Calculated properties

Compound; Space group; Method; Result
FeTaSe4; Pmn21; r²SCAN+rVV10; "monolayer thickness between outermost atomic centers 3.44 Å; bulk layer spacing d 6.21 Å; shortest interlayer contact 3.59 Å"
BSe; R3m; r²SCAN+rVV10; "monolayer thickness between outermost atomic centers 3.58 Å; relaxation strain of the exfoliated layer 0.0 %; bulk layer spacing d 7.18 Å; shortest interlayer contact 4.05 Å"